According to r2SCAN shifted to the HSE06 gap, InNiIO$_6$ (P4$_2$nm) has a calculated onset above band gap of 0.85 eV, an onset of direct absorption at 10 per μm of 4.14 eV, a direct absorption at 589 nm of 0.00 per μm and an efficiency of an ideal solar cell 0.5 μm thick by direct absorption of 2.4 %.